DFT results

DFT-HSE06 gives Ga<sub>3</sub>P<sub>2</sub>Bi (I-4m2) a calculated smallest valence-to-conduction band gap at the same k-point of 0.220 eV.
DFT-PBE predicts that orthorhombic ordered CsAuBr1.5Cl1.5 (Fmm2) (under biaxial strain of -2.4% in the (100) plane) (remark: doubtful) has a shortest bond length from Au to its first coordination sphere of 2.362 Å, a longest Au bond length in the first coordination shell of 2.544 Å and a strain perpendicular to the (100) plane of 1.643 %.
DFT-HSE06 gives Sr2ZrTiO6 (P4/mmm) a calculated E<sub>g</sub> of 3.24 eV.
PET-OMat-S (machine-learned potential) predicts that InGaNAs (R3m) has a heat of formation of 0.00 eV per atom.
DFT-PBEsol gives polydymite (Ni<sub>3</sub>S<sub>4</sub>) a B<sub>0</sub> of 136 GPa.
PBE+U predicts that Eu<sub>2</sub>GeSe<sub>4</sub> (P2<sub>1</sub>) has a net spin moment of 2.00 μ_B/atom.
LAK predicts that InGa<sub>2</sub>N<sub>3</sub> (Imm2) has a cell volume per atom of 13.1 Å³/atom.
DFT-PBE gives Zn<sub>4</sub>As<sub>2</sub>S (P3m1) a DOS within ~0.2 eV of E<sub>F</sub> of 0.085 states/eV per atom.